Zr₃Hf₄N₈ (#12), neutral Zr monovacancy (V_Zr) (site 1 of 2), 30-atom cell | r2SCAN | density of electronic states g(E) within roughly 0.4 eV on either side of the Fermi level 0.159 states/eV per atom
Au₂NiMg₄ (#166), neutral antisite Au on the Mg sublattice (Au_Mg) (7-fold site), 28-atom cell | LDA | density of electronic states g(E) within roughly 0.4 eV on either side of the Fermi level 0.366 states/eV per atom
Ti₄N₃ (#139), substitutional C impurity at the N site (C_N) (site 2 of 2), 16.7% C | MS-B86bl | density of electronic states g(E) within roughly 0.4 eV on either side of the Fermi level 0.538 states/eV per atom
delta-SnAu, substitutional Ga impurity at the Au site (Ga_Au), 12.5% Ga | r2SCAN | density of electronic states g(E) within roughly 0.4 eV on either side of the Fermi level 0.371 states/eV per atom
PbNbO3 (Pm-3m), neutral O vacancy, 40-atom cell | OFR2 | density of electronic states g(E) within roughly 0.4 eV on either side of the Fermi level 0.303 states/eV per atom
FrCrN2 (Fd-3m), Ta substituting for Cr, 1 in 8 | rMS-RPBEl | density of electronic states g(E) within roughly 0.4 eV on either side of the Fermi level 0.401 states/eV per atom
CuNiSr₂As₂ (#187), neutral Cu monovacancy (V_Cu), 24-atom cell | rev-vdW-DF2 (remark: doubtful) | density of electronic states g(E) within roughly 0.4 eV on either side of the Fermi level 0.514 states/eV per atom
Al₅CuTi₆ (#65), substitutional Mo impurity at the Ti site (Mo_Ti) (next to 6 Al, 2 Cu and 4 Ti), 1 in 18 | LDA | density of electronic states g(E) within roughly 0.4 eV on either side of the Fermi level 0.886 states/eV per atom
Y₂Ge (#157), substitutional Al impurity at the Ge site (Al_Ge) (site 2 of 2), 1 in 9 | PBEsol | density of electronic states g(E) within roughly 0.4 eV on either side of the Fermi level 1.242 states/eV per atom
Mn₆CN₂ (#162) | r2SCAN | density of electronic states g(E) within roughly 0.4 eV on either side of the Fermi level 0.532 states/eV per atom | spin polarization around the Fermi energy -12.97 % | maximum site-projected spin moment 2.531 μ_B
NbTiHf₂Si₈ (#21) | HSE06 | density of electronic states g(E) within roughly 0.4 eV on either side of the Fermi level 0.208 states/eV per atom
Ta5Mo4Fe (P4/mmm), neutral Mo vacancy (14-fold site), 40-atom cell | r2SCAN | density of electronic states g(E) within roughly 0.4 eV on either side of the Fermi level 0.734 states/eV per atom | spin polarization around the Fermi energy 3.23 % | total magnetic moment per cell 3.332 μ_B | maximum site-projected spin moment 1.837 μ_B
IrBaP (#198), substitutional C impurity at the P site (C_P), 1 in 16 | HSEsol | density of electronic states g(E) within roughly 0.4 eV on either side of the Fermi level 0.285 states/eV per atom
Ir₄MnLa₂As₃ (#115) | vdW-DF-C09 (remark: not the ground state) | density of electronic states g(E) within roughly 0.4 eV on either side of the Fermi level 0.600 states/eV per atom | spin polarization around the Fermi energy -5.73 % | maximum site-projected spin moment 3.388 μ_B
V₃TiO₆ (#160), neutral antisite Ti on the vanadium sublattice (Ti_V) (site 3 of 3), 30-atom cell | PBEsol | density of electronic states g(E) within roughly 0.4 eV on either side of the Fermi level 0.401 states/eV per atom | spin polarization around the Fermi energy 10.83 % | total magnetic moment per cell 1.286 μ_B | maximum site-projected spin moment 0.348 μ_B
Ga₈Pt₆Si (#148) | r2SCAN | density of electronic states g(E) within roughly 0.4 eV on either side of the Fermi level 0.205 states/eV per atom
Hf₂Si (#140) | optB86b-vdW | density of electronic states g(E) within roughly 0.4 eV on either side of the Fermi level 0.463 states/eV per atom
Mn₄WNb (#216) | r2SCAN | density of electronic states g(E) within roughly 0.4 eV on either side of the Fermi level 0.994 states/eV per atom | spin polarization around the Fermi energy 37.99 % | maximum site-projected spin moment 1.901 μ_B
Cu₃Ag₂ (#129), substitutional Zn impurity at the Ag site (Zn_Ag) (13-fold site), 1 in 16 | PBEsol | density of electronic states g(E) within roughly 0.4 eV on either side of the Fermi level 0.295 states/eV per atom
MgTiZn2 (P4/mmm), neutral Ti-on-Zn antisite, 32-atom cell | r²SCAN+rVV10 | density of electronic states g(E) within roughly 0.4 eV on either side of the Fermi level 0.619 states/eV per atom
Co₃Y₂Ge (#194), neutral antisite Co on the Ge sublattice (Co_Ge), 36-atom cell | PBEsol | density of electronic states g(E) within roughly 0.4 eV on either side of the Fermi level 1.161 states/eV per atom | spin polarization around the Fermi energy -19.67 % | total magnetic moment per cell 5.363 μ_B | maximum site-projected spin moment 1.329 μ_B
LaFe2 (Fd-3m), neutral O interstitial, 24-atom cell | HSE06 | density of electronic states g(E) within roughly 0.4 eV on either side of the Fermi level 0.503 states/eV per atom | spin polarization around the Fermi energy -18.16 % | maximum site-projected spin moment 2.830 μ_B
Ag₄Mg₆Ba (#187), neutral antisite Ag on the Mg sublattice (Ag_Mg) (12-fold site), 33-atom cell | N12 | density of electronic states g(E) within roughly 0.4 eV on either side of the Fermi level 0.528 states/eV per atom
Zr3Ti4NiSi8 (Pm) | SCAN+rVV10 (remark: doubtful: the average over energy may be far from the value at the Fermi level itself, and can even change the other way) | density of electronic states g(E) within roughly 0.4 eV on either side of the Fermi level 0.444 states/eV per atom
Sn₃Co₂La₉ (#164), neutral La monovacancy (V_La) (14-fold site), 28-atom cell | HSE06 | density of electronic states g(E) within roughly 0.4 eV on either side of the Fermi level 0.702 states/eV per atom
Sn₂Cu₄Sc₃ (#157) | r2SCAN | density of electronic states g(E) within roughly 0.4 eV on either side of the Fermi level 0.544 states/eV per atom
Zn₆Au₆Ca (#12), neutral Au monovacancy (V_Au) (site 1 of 3), 26-atom cell | HSE12s | density of electronic states g(E) within roughly 0.4 eV on either side of the Fermi level 0.273 states/eV per atom
ZnCu₆Au₅ (#71) | LDA | density of electronic states g(E) within roughly 0.4 eV on either side of the Fermi level 0.280 states/eV per atom
ScAuGa (P31m), Li substituting for Au (next to 6 Ga and 3 Sc), 1 in 9 | OFR2 | density of electronic states g(E) within roughly 0.4 eV on either side of the Fermi level 0.388 states/eV per atom
Ga₂Cu₆Ti₃Ta (#8) | PBEsol (remark: doubtful: it relaxed to a cell whose proportions differ from the given one's by over 8%) | density of electronic states g(E) within roughly 0.4 eV on either side of the Fermi level 0.959 states/eV per atom | spin polarization around the Fermi energy 0.55 % | maximum site-projected spin moment 0.520 μ_B | mixing energy relative to Ti₂Cu₃Ga and Ta₂Cu₃Ga in the Cmmm structure 10.26 meV atom⁻¹
Pd₁₃Te₃ (#227), substitutional Cd impurity at the Pd site (Cd_Pd) (next to 10 Pd and 4 Te), 1 in 26 | r²SCAN+SOC | density of electronic states g(E) within roughly 0.4 eV on either side of the Fermi level 0.549 states/eV per atom
BiYLaTe (#160), neutral antisite Bi on the Y sublattice (Bi_Y), 52-atom cell | r²SCAN+SOC | density of electronic states g(E) within roughly 0.4 eV on either side of the Fermi level 0.444 states/eV per atom